Compound	Symmetry	Theory	Remark	Result
B1 MgO(100) on tetragonal AlInP2(100) [zincblende (110)], lattice match 2	-	r2SCAN+rVV10	-	work of separation per unit area 0.472 J m-2; d_min (film–substrate) 1.85 Å; dipole-induced potential shift at the interface -1.57 eV
NaCl-type LiI(100) on top of hexagonal CdSe(10-10)	-	r2SCAN+rVV10 with HSE06 band edges	-	valence band offset Ev(LiI) − Ev(CdSe) -0.521 eV; conduction band offset Ec(LiI) − Ec(CdSe) 2.99 eV
β-Al0.25In0.25Ga1.5O3/β-Al1.5In0.25Ga0.25O3 heterostructure (substrate: β-Ga2O3(010))	-	a dielectric-dependent hybrid+SOC	this method failed a lab check: barrier for holes	valence band offset Ev(β-Al0.25In0.25Ga1.5O3) − Ev(β-Al1.5In0.25Ga0.25O3) 0.201 eV
Ga8Be3GeSi2B2As16	#81	DFT (r2SCAN)	-	modulus of elasticity in shear 58 GPa; Young's modulus 141 GPa
hexagonal Mg(10-10) on trigonal Ti3O(10-10)	-	r2SCAN+rVV10	-	work of separation per unit area 2.25 J m-2; d_min (film–substrate) 2.04 Å; contact potential difference 0.425 eV
Cr(110)/rock salt-type VN(110) interface	-	r2SCAN+rVV10	-	interface separation energy 4.19 J m-2; metal–substrate work of adhesion Wa (not exceeding 2σ_metal) 4.19 J m-2; equilibrium wetting angle θeq 70.3 °; separation between the metal and substrate slabs 1.79 Å
Fd-3m Si(110) on P21/c SrNb2O6(010)	-	r2SCAN+rVV10	-	work of separation per unit area 1.33 J m-2; d_min (film–substrate) 1.70 Å; dipole-induced potential shift at the interface 1.62 eV
cubic CaO(100) covered by orthorhombic YGe(111)	-	r2SCAN+rVV10 with HSE06 band edges	this method failed a lab check: a barrier's change between two metals on one substrate	n-type SBH 1.81 eV; p-type SBH 3.50 eV
trigonal Sc2C(0001) on α-Ti3AlC2(0001)	-	r2SCAN+rVV10	-	work of separation per unit area 2.92 J m-2; d_min (film–substrate) 3.01 Å; contact potential difference -0.871 eV
Fm-3m LiF(100) on F-43m CdTe(110), fit 2	-	r2SCAN+rVV10 with HSE06 band edges	-	valence band offset Ev(LiF) − Ev(CdTe) -4.04 eV; conduction band offset Ec(LiF) − Ec(CdTe) 6.52 eV
Im-3m W(110) on Fm-3m Pd(110)	-	r2SCAN+rVV10	-	work of separation per unit area 5.14 J m-2; d_min (film–substrate) 2.54 Å; contact potential difference 0.0837 eV
CuAu-type NbIr(101) on orthorhombic TiGe2(001)	-	r2SCAN+rVV10	-	work of separation per unit area 4.33 J m-2; d_min (film–substrate) 2.58 Å; contact potential difference -0.161 eV